At the HSE03 level, cubic perovskite BaTiO3 (biaxial ε∥ = +1%, (001) plane) shows a calculated smallest direct gap of 2.893 eV. In the lab, unstrained BaTiO3 (Pm-3m) shows a band gap of 3.41 eV (thermal gap from high-temperature equilibrium conductivity (above 600 C), conductivity minimum vs PO2). At the DFT-HSE06 level, SrCaH4 (space group Pmn2_1) shows a calculated smallest direct gap of 4.832 eV. At the MS2 level, ZB InP shows a calculated smallest direct gap of 1.000 eV. Experimentally, it has a band gap of 1.35 eV (300 K). At the DFT-r2SCAN level, Hf2SnSiO8 (space group I-4m2) (under uniaxial strain of -2.4% in the [110] direction) shows a calculated smallest direct gap of 4.212 eV. According to PBE0@PBE, InGa2AlS6 (space group Cm) has a calculated smallest direct gap of 3.008 eV. According to DFT-PBEsol, CdSiMoO6 (space group P312) (under uniaxial strain of +2.4% in the [1-100] direction) has a calculated smallest direct gap of 2.079 eV. According to HSE06@PBE, GeSi2N4 (space group Cc) (under uniaxial strain of +1% in the [010] direction, other dimensions fixed) has a calculated smallest direct gap of 4.708 eV. According to GW (G0W0@PBE), cuprite (Cu2O) (biaxial ε∥ = +0.75%, (001) plane) has a calculated smallest direct gap of 1.111 eV. When unstrained Cu2O (Pn-3m) is measured, the band gap is 2.17 eV. At the DFT-PBEsol level, Pb7CaZr8O24 (space group Pm-3m) shows a calculated smallest direct gap of 2.427 eV. At the DFT-HSE06 level, Pb2GaSbO6 (space group P4/mmm) shows a calculated smallest direct gap of 1.855 eV. At the GW (G0W0@PBE) level, GeSiO4 (space group Cmmm) (under uniaxial strain of +0.8% in the [100] direction) shows a calculated smallest direct gap of 5.489 eV. According to PBE0@PBE, 14H-SiC (biaxial ε∥ = -1.5%, (10-10) plane) has a calculated smallest direct gap of 4.566 eV. Measurements on unstrained SiC (3C, F-43m) find a smallest direct gap of 6.0 eV (298 K).